Mg3In [P63/mmc] was studied in SCAN+rVV10 (remark: doubtful: it includes the strain energy of another functional's geometry), where its E_f equals -0.16 eV per atom.

In4GaAs4Sb [Imm2] was studied in GAM (remark: doubtful: it includes the strain energy of another functional's geometry), where its E_f equals -0.08 eV per atom.

Hf2B3 [Cmcm] was studied in PET-MAD-S 1.6 (machine-learned potential), where its E_f equals -1.00 eV per atom.

Measurements on BeO (α, P63mc) find a formation enthalpy of -145.4 kcal/mol (298 K). BeO [F-43m] was studied in SevenNet-0 (machine-learned potential), where its E_f equals -2.77 eV per atom.

ordered Cs0.25Rb0.75BrF [Amm2] was studied in PET-MAD-S 1.6 (machine-learned potential), where its E_f equals -2.05 eV per atom.

Mg4La5Al [P4/mmm] was studied in HSE (remark: doubtful: it includes the strain energy of another functional's geometry), where its E_f equals -0.22 eV per atom.

Within LDA, an isolated sheet of FeCoPI [Pmm2] (thickness 1 layer) (remark: doubtful: it includes the strain energy of another functional's geometry) is found to have an E_f of -0.08 eV per atom.

In the lab, Ni3P (I-4) shows a formation enthalpy of -200.2 kJ/mol (298 K, relative to white phosphorus). Ni3P [Cmcm] was studied in GGA-PBEsol, where its E_f equals -0.50 eV per atom.

Cu2InSn [Pmmn] was studied in r²SCAN, where its E_f equals 0.00 eV per atom.

ordered CsK0.5Rb0.5Te3 [Cm] was studied in optPBE-vdW, where its E_f equals -0.80 eV per atom.

Experiment gives NaHS (II, R-3m) a formation enthalpy of -56.5 kcal/mol. Within GGA-PBEsol, NaHS [Pmc21] is found to have an E_f of -0.70 eV per atom.

TaV3Fe4P4 [Pm] was studied in PET-OMat-S (machine-learned potential), where its E_f equals -0.81 eV per atom.

Ag2ZnSnS4 [Pmc21] was studied in PBEsol+D3 (remark: doubtful: it includes the strain energy of another functional's geometry), where its E_f equals -0.37 eV per atom.

PbS2 [Pnnm] was studied in MACE-MPA-0 (machine-learned potential), where its E_f equals -0.28 eV per atom.

Within PET-OMat-S (machine-learned potential), Hf2ZrCoCu2Al3 [Amm2] is found to have an E_f of -0.47 eV per atom.

An isolated sheet of RaGa2Br6 [R3] (thickness 1 layer) was studied in r2SCAN+D3(BJ)+SOC, where its E_f equals -1.52 eV per atom.

Within LAK, Ge3Sn2Pb3 [Fmm2] (remark: doubtful: it includes the strain energy of another functional's geometry) is found to have an E_f of 0.18 eV per atom.

Ca4PdAg [P4/mcc] was studied in mBEEF (remark: doubtful: it includes the strain energy of another functional's geometry), where its E_f equals -0.40 eV per atom.

Cd5HgTe6 [C2] was studied in HSE, where its E_f equals -0.55 eV per atom.

Within GGA-PBEsol, Ni7Cu2 [P-31m] is found to have an E_f of 0.03 eV per atom.

Within rev-vdW-DF2, Pd5Sn [Cmmm] (remark: doubtful: it includes the strain energy of another functional's geometry) is found to have an E_f of -0.25 eV per atom.

LaPdGa [P-62m] was studied in r2SCAN+rVV10+SOC (remark: doubtful: it includes the strain energy of another functional's geometry), where its E_f equals -0.88 eV per atom.

Within GGA-PBEsol, Pt5In2Ga [Pbam] is found to have an E_f of -0.48 eV per atom.

ordered SrNa2Se1.5S0.5 [Cm] was studied in r²SCAN, where its E_f equals -1.70 eV per atom.